DFT results

Compound, Case, Method, Remark, Result
"bare Si(100), with buckled dimers (p(2×2))", "Si atom (in C6H16NSi; bonded to 2 H and N, and to Si of the surface) of reacted SiH3(NiPr2) (split into C6H16NSi (on Si) and H (on Si)), coverage 0.85 per nm²", HSE06 ΔSCF on r²SCAN+rVV10 geometries, "its lab check passed, but had no case like this; other products may be lower", "Si 2p3/2 binding energy (referenced to the vacuum level of the adsorbate-free surface, calibrated to one measured line) 106.13 eV; Si 2p3/2 CLS relative to the substrate component 1.84 eV"
amorphous SiO2 with 2.1 OSiMe3 and 2.1 OH per nm², surface Si atom (bonded to 4 O; 4.1 Å below the surface's top heavy atom; one of 6 alike), HSE06 ΔSCF on r²SCAN+rVV10 geometries, "its lab check passed, but had no case like this; one small patch, and a learned potential made the glass; the surface is metastable, as it has a lower form", binding energy E_b of the silicon 2p3/2 level with respect to the vacuum level on a scale anchored to one measured peak 108.20 eV; Si 2p3/2 CLS relative to the substrate component -0.22 eV